DFT results

Q: What does DFT-LDA give for WNbS₂Se₂ (Pm, #6)?
A: The DOS within ~0.2 eV of EF is 0.411 states/eV per atom.

Task: estimate the GGA-PBEsol result for a sheet of Ga6TeS2Se3.
Answer: conduction band minimum below the vacuum level 3.56 eV

Q: What does GGA-PBE give for the (110) face of WIrO₅ (Amm2, #38) (4.1 Å film)?
A: The specific surface energy is 0.77 J m⁻².

Q: What does TPSS give for the (100) surface of Ga2Al3P2As3 (Imm2) (4.0 Å film)?
A: The calculated band gap is 1.89 eV.

Task: estimate the GGA-PBEsol result for the (112̄0) face of BeGePAs (R3m, #160) (5.6 Å film).
Answer: specific surface energy 0.92 J m⁻²

Task: estimate the GGA-PBE result for Co2NiRuSi8 (Fmmm).
Answer: DOS within ~0.4 eV of EF 0.351 states/eV per atom

Q: What does GGA-PBE give for the (112̄0) face of GaScMgO₄ (R3m, #160) (6.7 Å film)?
A: The calculated minimum direct band gap is 3.089 eV.

Task: estimate the PBE0@PBE result for the (110) face of ordered In₀.₅Al₀.₅N (I4̄2d, #122) (8.3 Å film).
Answer: conduction band minimum below the vacuum level 3.76 eV

Experimentally, bulk SiO2 (amorphous, fused silica) has a band gap of 8.7 eV.
Q: What does HSE06@PBE give for the (010) face of SiO₂ (Cc, #9) (13.1 Å film)?
A: The calculated band gap is 3.69 eV.

Task: estimate the r2SCAN meta-GGA result for the (110) face of LiPd₂Mn (Fm3̄m, #225) (6.4 Å film) (remark: doubtful).
Answer: DOS within ~0.2 eV of EF 0.340 states/eV per atom

Task: estimate the DFT-LDA result for a Zr dopant on a Hf site (Zr_Hf) in SnNbHfS₆ (P3m1, #156) (1 in 4) (remark: doubtful: it includes the strain energy of another functional's geometry).
Answer: substitution energy 0.04 eV

Task: estimate the GGA-PBE result for the (110) face of white tin (Sn) (6.2 Å film).
Answer: DOS within ~0.2 eV of EF 0.943 states/eV per atom

Q: What does DFT-LDA give for the (100) face of MgSb₂O₆ (P4₂/mnm, #136) (7.1 Å film) (remark: doubtful: it includes the strain energy of another functional's geometry)?
A: The specific surface energy is 1.61 J m⁻².

Task: estimate the SevenNet-0 (machine-learned potential) result for In3GaAlP5 (Imm2) (remark: without LO-TO splitting).
Answer: top zone-centre optical mode 387 cm⁻¹

Task: estimate the GGA-PBEsol result for a 2D slab of Al₄P₃N.
Answer: conduction band minimum below the vacuum level 4.08 eV

Task: estimate the GGA-PBEsol result for VTaTi₂Ge₄Si₄ (C222, #21).
Answer: E_f -0.48 eV/atom

Task: estimate the r2SCAN+rVV10 result for the (001) surface of wulfenite (PbMoO4) (I41/a) (15.4 Å film).
Answer: conduction band minimum below the vacuum level 4.38 eV

Q: What does PW91 give for N substituting for O in LiNbO2 (Cmcm) (under -1% of biaxial strain in the (11-20) plane, 25% N) (remark: doubtful)?
A: The total spin moment ms of the cell is 0.162 Bohr magnetons and the maximum local spin moment is 0.068 Bohr magnetons.

Task: estimate the GGA-PBE result for the (101̄0) face of TaN (P6̄2m, #189) (7.5 Å film).
Answer: DOS within ~0.2 eV of EF 0.375 states/eV per atom

Q: What does WC give for a thin (101̄0)-oriented layer of Fe₂Cr (about 10 Å thick ({211} on the underlying cubic axes), with Ru for the outermost Fe) (remark: doubtful)?
A: The DOS within ~0.2 eV of EF is 1.073 states/eV per atom, the spin polarisation of the electronic states near the Fermi level is -6.55 % and the maximum local spin moment is 1.986 Bohr magnetons.

Q: What does PET-OMAD-S (machine-learned potential) give for Sn₂CuAu (P3̄m1, #164)?
A: The mean atomic volume is 20.3 Å3/atom.

When Al2O3 (phase not stated) is measured, the mean surface energy is 0.905 J/m² (face).
Task: estimate the rigid-ion Morse (force field) result for the (100) face of theta-Al₂O₃ (11.6 Å film).
Answer: specific surface energy 1.72 J m⁻²

Q: What does GGA-PBEsol give for ordered In₀.₇₅Al₀.₁₂₅Ga₀.₁₂₅N (Cm, #8) (remark: doubtful: the gap is so narrow that the bands may be inverted)?
A: The me* is 0.04 m₀.

In the lab, GaAs (F-43m) shows a band gap of 1.4 eV (300 K).
Q: What does DFT-LDA give for rock salt GaAs?
A: The calculated band gap is 0.00 eV.

Task: estimate the PBE0@PBE result for ordered Y₂Al₀.₅Ga₀.₅N₃ (R3, #146).
Answer: calculated band gap 3.79 eV

Q: What does PBE+D3(BJ) give for a 2D slab of WTeS (C2/m, #12) (2 layers)?
A: The average distance from each atom to its closest neighbor is 2.504 angstrom, the out-of-plane distance between the outermost atoms is 10.52 angstrom and the mean interlayer d-spacing is 6.616 angstrom.

Task: estimate the PBE0 result for ordered HfSn₀.₅Si₀.₅O₄ (P1̄, #2) (remark: doubtful: it includes the strain energy of another functional's geometry).
Answer: enthalpy of mixing ΔH_mix from the R3̄ end members Sn₃SiO₈ and Hf₃SiO₈ -2.436 meV per atom

Q: What does PET-OMat-S (machine-learned potential) give for Ta₂GeTe (Imm2, #44)?
A: The E_f is -0.04 eV/atom.

Q: What does DFT-LDA give for a Cd dopant on a Bi site (Cd_Bi) (site 2 of 2) in FeBi₂ScO₆ (R3, #146) (1 in 6)?
A: The total spin moment ms of the cell is 14 Bohr magnetons and the maximum local spin moment is 4.056 Bohr magnetons.

Q: What does DFT-LDA give for a neutral Si vacancy (next to 4 Si) in Ge3Si5 (Amm2) (under +4.5% of biaxial strain in the (001) plane, 32-atom cell, Ge-rich) (remark: doubtful: it includes the strain energy of another functional's geometry)?
A: The defect formation energy is 3.63 eV.

Task: estimate the r2SCAN meta-GGA result for a 2D slab of ordered GeAs₀.₅P₀.₅.
Answer: ionisation energy 5.71 eV

Q: What does GGA-PBEsol give for Se substituting for N in FeN (I-4m2) (under +2.4% of biaxial strain in the (001) plane, 25% Se)?
A: The DOS within ~0.4 eV of EF is 0.862 states/eV per atom.